Simulation summary

HSE06-D3(BJ)//r2SCAN+rVV10 gives the reaction Si-H* + GeBr4 → Si-GeBr3* + HBr (ligand exchange on a hydrogen-ended surface) on Si(100)-(2×1), with one H on each dimer atom (1.18 nm² cell) (remark: its k-points omit Γ, so the gap may be too wide) a calculated gap of the thin slab with its surface states (before the step) of 2.12 eV, a highest occupied level of the slab (before the step, relative to vacuum) of -5.50 eV, a lowest unoccupied level of the slab (before the step, relative to vacuum) of -3.38 eV, a calculated gap of the thin slab with its surface states (at the transition state) of 1.44 eV, a calculated gap of the thin slab with its surface states (after the step, with any gaseous product gone) of 2.10 eV and a highest occupied level of the slab (after the step, with any gaseous product gone, relative to vacuum) of -6.08 eV.

r2SCAN+rVV10 predicts that a surface Hf atom (bonded to 4 O and 2 F, and to P of the adsorbate; 1.0 Å below the adsorbate-free surface's top heavy atom) beside intact adsorbed PH3 on fluorinated monoclinic HfO2(001), with 7.6 bridging F per nm² (coverage 0.95 per nm²) (remark: one of several forms of this termination; the surface is metastable, as it has a lower form) has a shortest bond length Hf-O of 1.94 Å, a longest bond length Hf-O of 2.23 Å, a shortest bond length Hf-F of 2.10 Å, a longest bond length Hf-F of 2.16 Å and a bond length Hf-P (to the adsorbate) of 2.83 Å.